Computed values

NO on RuAl(110) with mixed Al/Ru termination, lateral cell area: 1.01 nm²
functional: RPBE//rev-vdW-DF2
remark: not checked against measurements; at best metastable in rev-vdW-DF2
mean adsorption energy per adsorbate (negative if bound) (9.9 per nm²): -1.90 eV
mean adsorption energy per adsorbate (negative if bound) (15.8 per nm²): -0.85 eV

CH3 adlayer on the Ir(100) surface, lateral cell area: 1.19 nm²
functional: RPBE//rev-vdW-DF2
mean adsorption energy per adsorbate (negative if bound) (0.8 per nm²): -1.84 eV
mean adsorption energy per adsorbate (negative if bound) (3.4 per nm²): -1.84 eV
mean adsorption energy per adsorbate (negative if bound) (5.0 per nm²): -1.83 eV
mean adsorption energy per adsorbate (negative if bound) (6.7 per nm²): -1.83 eV
mean adsorption energy per adsorbate (negative if bound) (8.4 per nm²): -1.62 eV
mean adsorption energy per adsorbate (negative if bound) (10.1 per nm²): -1.41 eV

CH3 adlayer on Al-terminated Ni2Al3(10-11), lateral cell area: 1.21 nm²
functional: r2SCAN+rVV10//rev-vdW-DF2
remark: not checked against measurements
mean adsorption energy per adsorbate (negative if bound) (0.8 per nm²): -2.53 eV
mean adsorption energy per adsorbate (negative if bound) (4.1 per nm²): -2.44 eV
mean adsorption energy per adsorbate (negative if bound) (5.8 per nm²): -2.32 eV
mean adsorption energy per adsorbate (negative if bound) (8.3 per nm²): -2.20 eV
mean adsorption energy per adsorbate (negative if bound) (9.1 per nm²): -2.04 eV
mean adsorption energy per adsorbate (negative if bound) (9.9 per nm²): -1.92 eV

an adlayer of cod on Al/Cu-terminated η2-CuAl(001) (axes b < c < a), 1.23 nm² cell, cod: 1,5-cyclooctadiene
functional: optB88-vdW//rev-vdW-DF2
remark: not checked against measurements; a forced packing, past saturation
mean adsorption energy per adsorbate (negative if bound) (4.1 per nm²): -0.46 eV

an adlayer of MoO2 on Mo(111), 1.2 nm² cell
functional: rev-vdW-DF2
remark: not checked against measurements
mean adsorption energy per adsorbate (negative if bound) (0.8 per nm²): -7.39 eV
mean adsorption energy per adsorbate (negative if bound) (2.5 per nm²): -7.55 eV
mean adsorption energy per adsorbate (negative if bound) (3.3 per nm²): -7.37 eV
mean adsorption energy per adsorbate (negative if bound) (5.0 per nm²): -7.24 eV
mean adsorption energy per adsorbate (negative if bound) (5.8 per nm²): -6.91 eV
mean adsorption energy per adsorbate (negative if bound) (6.7 per nm²): -6.66 eV

adlayer of NO on aluminum-terminated ZrAl3(110) with the D0₂₃ structure, lateral cell area: 1.47 nm²
functional: optB88-vdW//rev-vdW-DF2
remark: not checked against measurements; at best metastable in rev-vdW-DF2
mean adsorption energy per adsorbate (negative if bound) (0.7 per nm²): -3.31 eV
mean adsorption energy per adsorbate (negative if bound) (2.7 per nm²): -3.16 eV